Calculated properties

formula & system & functional & remark & nitrogen interstitial migration energy in the [010] direction [eV] & nitrogen interstitial migration energy in the [-100] direction [eV] \\
\hline
N diffusion along the coincidence interface of Mo(001) with TiN(001) & domain-matched at 8:9 surface unit cells, 45° twist, TiN carrying strains of -0.7% and -0.7% & r2SCAN & this method missed its lab check; an idealized interface & 1.28 & 1.28 \\